compound & case & functional & remark & result \\
\hline
amorphous InGaZnO4 surface at a coverage of 6.9 OH per nm² & surface O atom (bonded to Zn and Ga, and to Ta of the adsorbate; 0.6 Å below the adsorbate-free surface's top heavy atom) beside the adsorbed product of the step O-H* + Ta(NtBu)(NEt2)3 → O-Ta(NtBu)(NEt2)2* + HNEt2, adsorbate coverage of 0.86 per nm² & PBEsol ΔSCF on r2SCAN+rVV10 geometries & its lab check passed, but had no case like this; one small patch, and a learned potential made the glass; the surface is metastable, as it has a lower form; the product may have lower forms & core-level O 1s binding energy (from the vacuum level of the adsorbate-free surface, calibrated to one measured line) 534.68 eV; core-level O 1s binding-energy shift (relative to the substrate's own line) 0.04 eV \\
Ga-Zn-O in the amorphous phase (Ga:Zn at. ratio 2:1) & Zn atom (bonded to 4 O; to 3 O without the defect; 3.12 Å from the defect) at interstitial H (charge -1; as a hydroxyl; nearest metals Ga at 2.4 Å, Zn at 2.6 Å, Zn at 2.7 Å, Zn at 3.1 Å and Ga at 3.2 Å) & HSE06 on r2SCAN geometries & such values missed their lab check; a learned potential made the glass; metals trap two of the electrons; the sign means little, as η is near 1 & quadrupole coupling C_Q of ⁶⁷Zn 24.9 MHz \\
α-cristobalite SiO2(101) with 4.9 single silanols per nm² & N atom (in a molecule with no bond to the surface; bonded to 3 C and Al) of intact adsorbed AlH3(NMe3), coverage 0.61 per nm² & r2SCAN ΔSCF on r2SCAN+rVV10 geometries & not checked against measurements & core-level N 1s binding-energy shift (relative to N bonded to 3 C and Al in gaseous AlH3(NMe3)) 0.18 eV; initial-state part of the N 1s shift (relative to N bonded to 3 C and Al in gaseous AlH3(NMe3)) 0.82 eV; final-state (screening) part of the N 1s shift (relative to N bonded to 3 C and Al in gaseous AlH3(NMe3)) -0.64 eV \\
clean GaAs(110) & reaction Ga(CH3)3(g) → Ga(CH3)2* + CH3* (dissociative adsorption; Ga(CH3)2 goes to the As atom and CH3 to the In atom) at two bonded surface atoms (bare In and bare As), 1.35 nm² cell & RPBE//r2SCAN+rVV10 & not checked against measurements & reaction energy (from the separated reactants to the product) 0.09 eV \\